First-principles data

[PBE] Sn2Ge2P2IBr, freestanding sheet (remark: doubtful: it includes the strain energy of another functional's geometry): energy of mixing from SnGePI and SnGePBr as such sheets = 0.946 meV/atom